Simulation summary

Crystal & Symmetry & Case & Theory & Remark & Result \\
\hline
clean β-Si3N4(0001) surface & - & F atom (bonded to S, and to Si of the surface) of intact adsorbed SF6, 0.67 nm⁻² coverage & r²SCAN+rVV10 & the surface is metastable, as it has a lower form; at best metastable, as a reacted form is lower & d(F–S) 1.72 angstrom; F(adsorbate)-Si(surface) bond distance 1.92 angstrom; vertical position with respect to the top non-H surface atom prior to adsorption 1.1 angstrom \\
pristine (001) facet of m-HfO2 & - & F atom (bonded to S; one of 5 alike) of intact adsorbed SF6, 0.95 nm⁻² coverage & r²SCAN+rVV10 & the surface is metastable, as it has a lower form & d(F–S) 1.56 angstrom; vertical position with respect to the top non-H surface atom prior to adsorption 2.7 angstrom \\
α-quartz SiO2 & P3221 & S on O's site next to interstitial F, charge +1, C1 symmetry & RPBE at r²SCAN's lattice & - & d(F–S) at the defect 1.645 angstrom \\